Calculated properties

Q: What does r²SCAN give for SnSi2Ge6C (Cm)?
A: The shear modulus (Hill average) is 58.48 GPa, the Young's modulus (Hill average) is 141.5 GPa, the energy of mixing from SnSi8C and SnGe8C in the Cm structure is 8.957 meV/atom, the Poisson's ratio (Hill average) is 0.210, the Vickers hardness (empirical estimate) is 8.831 GPa and the longitudinal speed of sound in a polycrystal is 5.658 km/s.

Task: estimate the PET-OMat-S (machine-learned potential) result for Fe11CoB4 (Pm).
Answer: shear modulus (Hill average) 104.0 GPa, Young's modulus (Hill average) 262.4 GPa, highest zone-centre vibration of the computed cell 627.8 cm⁻¹, energy of mixing from Fe3B and Co3B in the Pnma structure -0.434 meV/atom, Poisson's ratio (Hill average) 0.262 and longitudinal speed of sound in a polycrystal 6.493 km/s

Task: estimate the PET-OMat-S (machine-learned potential) result for C4HfTa2W (R3m, No. 160).
Answer: shear modulus (Hill average) 183.6 GPa, Young's modulus (Hill average) 458.7 GPa, elastic constant C11 532.3 GPa, elastic constant C12 174.2 GPa, elastic constant C13 206.6 GPa and elastic constant C33 508.1 GPa

Q: What does EAM (force field) give for Fe2MoPt3 (P4/mmm, No. 123)?
A: The shear modulus (Hill average) is 49.65 GPa, the Young's modulus (Hill average) is 137.7 GPa, the elastic constant C11 is 322.7 GPa, the elastic constant C12 is 131.4 GPa, the elastic constant C13 is 185.1 GPa and the elastic constant C33 is 204.4 GPa.

Task: estimate the PET-MAD-S 1.6 (machine-learned potential) result for AuRh2Y4 (R-3m, No. 166).
Answer: shear modulus (Hill average) 18.08 GPa, Young's modulus (Hill average) 50.23 GPa, elastic constant C11 97.36 GPa, elastic constant C12 66.51 GPa, elastic constant C13 65.74 GPa and elastic constant C33 90.35 GPa

Q: What does GGA-PBEsol give for ordered In0.2Al0.8As0.4Sb0.6 (R3m, No. 160)?
A: The shear modulus (Hill average) is 28.26 GPa, the Young's modulus (Hill average) is 72.54 GPa, the elastic constant C11 is 96.29 GPa, the elastic constant C12 is 37.50 GPa and the elastic constant C13 is 31.16 GPa.

Task: estimate the GGA-PBEsol result for BaAl2Ti2O8 (P-3).
Answer: shear modulus (Hill average) 27.81 GPa, Young's modulus (Hill average) 74.44 GPa, elastic constant C11 128.9 GPa, elastic constant C12 64.14 GPa and elastic constant C13 52.92 GPa

Task: estimate the PET-OMat-S+D3(BJ) (machine-learned potential) result for RbSbSr (P4/nmm, No. 129).
Answer: shear modulus (Hill average) 7.79 GPa, Young's modulus (Hill average) 20.23 GPa, elastic constant C11 30.13 GPa, elastic constant C12 6.11 GPa, elastic constant C13 12.24 GPa and elastic constant C33 29.95 GPa

Q: What does rVV10 give for Ge3PbSe4 (Pm, No. 6)?
A: The shear modulus (Hill average) is 15.72 GPa, the Young's modulus (Hill average) is 39.98 GPa, the energy of mixing from GeSe and PbSe in the R-3m structure is 20.46 meV/atom and the Poisson's ratio (Hill average) is 0.272.

Q: What does PET-OMat-S (machine-learned potential) give for Li2Cu2In8As3PS8 (Pm)?
A: The shear modulus (Hill average) is 22.54 GPa, the Young's modulus (Hill average) is 58.57 GPa, the highest zone-centre vibration of the computed cell is 373.6 cm⁻¹, the energy of mixing from LiCuIn4As2S4 and LiCuIn4P2S4 in the Pmn21 structure is 0.126 meV/atom, the Poisson's ratio (Hill average) is 0.299 and the longitudinal speed of sound in a polycrystal is 4.209 km/s.

Q: What does PET-MAD-S 1.6 (machine-learned potential) give for CuNbPtRh (I-4m2, No. 119)?
A: The shear modulus (Hill average) is 83.76 GPa, the Young's modulus (Hill average) is 222.5 GPa, the elastic constant C11 is 271.9 GPa, the elastic constant C12 is 203.7 GPa, the elastic constant C13 is 156.9 GPa and the elastic constant C33 is 369.1 GPa.

Q: What does SevenNet-l3i5 (machine-learned potential) give for AlF6LiRb2 (P-3m1, No. 164)?
A: The shear modulus (Hill average) is 7.48 GPa, the Young's modulus (Hill average) is 20.21 GPa, the elastic constant C11 is 43.55 GPa, the elastic constant C12 is 15.20 GPa, the elastic constant C13 is 2.09 GPa and the elastic constant C33 is 78.48 GPa.